Computed values

ordered Sb2Se0.5S2.5 in Pmn21, No. 31 | r2SCAN+rVV10 | magnetization M: 0.0 Bohr magnetons per atom
Be2Ta4C5 in P-3m1, No. 164 | DFT (r2SCAN) | magnetization M: 0.0 Bohr magnetons per atom
Ga3NaN3H in P3m1, No. 156 | hybrid DFT (HSE06) | magnetization M: 0.0 Bohr magnetons per atom
PdBa6Te3 in P-3m1, No. 164 | r2SCAN+rVV10 | magnetization M: 0.0 Bohr magnetons per atom